Task: estimate the G0W0@ωB97X-D3(BJ)//ωB97X-D3(BJ) result for gaseous AlOF2 (name: difluorooxoaluminium) (remark: not checked against measurements).
Answer: vertical ionization energy from occupied level 7 (counted from the HOMO, degenerate levels as one) 16.2 eV, vertical ionization energy from occupied level 8 (counted from the HOMO, degenerate levels as one) 16.4 eV, vertical ionization energy from occupied level 9 (counted from the HOMO, degenerate levels as one) 17.1 eV, vertical ionization energy from occupied level 10 (counted from the HOMO, degenerate levels as one) 18.0 eV, vertical ionization energy from occupied level 11 (counted from the HOMO, degenerate levels as one) 29.4 eV and vertical ionization energy from occupied level 12 (counted from the HOMO, degenerate levels as one) 31.5 eV

Task: estimate the G0W0@ωB97X-D3(BJ)//ωB97X-D3(BJ) result for gaseous Rh(acac) (name: (acetylacetonato)rhodium) (remark: not checked against measurements; a ground state's spin is unsure; spin-contaminated).
Answer: vertical ionization energy from occupied level 7 (counted from the HOMO, degenerate levels as one) 12.5 eV, vertical ionization energy from occupied level 8 (counted from the HOMO, degenerate levels as one) 13.0 eV, vertical ionization energy from occupied level 9 (counted from the HOMO, degenerate levels as one) 13.7 eV, vertical ionization energy from occupied level 10 (counted from the HOMO, degenerate levels as one) 13.8 eV, vertical ionization energy from occupied level 11 (counted from the HOMO, degenerate levels as one) 14.3 eV and vertical ionization energy from occupied level 12 (counted from the HOMO, degenerate levels as one) 14.5 eV

Task: estimate the G0W0@ωB97X-D3(BJ)//ωB97X-D3(BJ) result for gaseous P(O)H2 (name: dihydridooxophosphorus) (remark: not checked against measurements).
Answer: vertical ionization energy from occupied level 7 (counted from the HOMO, degenerate levels as one) 14.9 eV, vertical ionization energy from occupied level 8 (counted from the HOMO, degenerate levels as one) 15.7 eV, vertical ionization energy from occupied level 9 (counted from the HOMO, degenerate levels as one) 20.2 eV, vertical ionization energy from occupied level 10 (counted from the HOMO, degenerate levels as one) 20.9 eV, vertical ionization energy from occupied level 11 (counted from the HOMO, degenerate levels as one) 30.3 eV and vertical ionization energy from occupied level 12 (counted from the HOMO, degenerate levels as one) 31.0 eV

Task: estimate the G0W0@ωB97X-D3(BJ)//ωB97X-D3(BJ) result for gaseous Co(O2CH) (name: (formato)cobalt) (remark: not checked against measurements).
Answer: vertical ionization energy from occupied level 7 (counted from the HOMO, degenerate levels as one) 10.3 eV, vertical ionization energy from occupied level 8 (counted from the HOMO, degenerate levels as one) 11.0 eV, vertical ionization energy from occupied level 9 (counted from the HOMO, degenerate levels as one) 11.2 eV, vertical ionization energy from occupied level 10 (counted from the HOMO, degenerate levels as one) 11.6 eV, vertical ionization energy from occupied level 11 (counted from the HOMO, degenerate levels as one) 11.7 eV and vertical ionization energy from occupied level 12 (counted from the HOMO, degenerate levels as one) 11.8 eV